Simulation summary

Q: What does optB86b-vdW give for the 2D heterojunction of monolayer MoSe2 and polar α-In2Se3-structured monolayer Ga2Se3 (2×2 on √3×√3R30° cells, polar layer strained, change on switching the dipole from away from MoSe2 to toward it) (remark: not checked against measurements; sensitive to the choice of valence shells)?
A: The change in areal energy density is 1.07 meV Å⁻².

Q: What does HSE06-D3(BJ) on r2SCAN+rVV10 geometries give for monolayer boron phosphide on a polar monolayer of CuInP2Se6 (2×2 on 1×1 cells, the polar layer strained to fit, as the polar layer's dipole switches from away from boron phosphide to toward it) (remark: not checked against measurements; probably too large, from the D3 term)?
A: The change in areal energy density is -2.74 meV Å⁻².